Simulation summary

Within LAK on r2SCAN geometries, an O atom (of a hydroxyl; neighbours In at 2.13 Å (which has 5 O), In at 2.19 Å (6 O); H at 0.979 Å; 0.98 Å from the defect) at interstitial H (charge +1; as a hydroxyl; nearest metals Zn at 2.3 Å, In at 2.5 Å, In at 2.6 Å, Ga at 2.8 Å and Zn at 3.0 Å) in non-crystalline InGaZnO4 (remark: such values missed their lab check; a learned potential made the glass; the sign means little, as η is near 1) is found to have a quadrupole coupling C_Q of ¹⁷O of -6.32 MHz and a field-gradient asymmetry η of 0.87.